Calculated properties

- Zn2Ni3O8 [P63mc]: r2SCAN+U shear modulus μ 68.4 GPa, tensile modulus 182 GPa, Poisson's ratio ν 0.33, density 5.74 g cm⁻³, modulus of hydrostatic compression 172 GPa, universal elastic anisotropy (A_U) 0.65
- PdP₂ [Pa-3, #205]: DFT-HSE06 computed band gap 0.37 eV; vs lab value: PdP2 (C2/c): band gap 0.65 eV
- PmSmHo₂N₄ [P2/m, #10]: DFT-r2SCAN electron density-of-states effective mass 0.45 m0, conduction-band effective DOS at 300 K 7.7e+18 cm⁻³, splitting between the lowest and second-lowest conduction bands 0.01 eV, hole effective mass m_h* 0.48 m0, hole DOS effective mass 0.95 m0, effective DOS N_v (T = 300 K) 2.3e+19 cm⁻³
- Mg₄Pd₅Sn [P4/mmm, #123]: DFT-r2SCAN Pd 4d electron count per atom (filled states) 9.6, centroid of the occupied Pd 4d PDOS (E_F = 0) -3.23 eV, Sn 5s electron count per atom (filled states) 1.4, centroid of the occupied Sn 5s PDOS (E_F = 0) -7.91 eV, Sn 5p electron count per atom (filled states) 2.8, centroid of the occupied Sn 5p PDOS (E_F = 0) -4.06 eV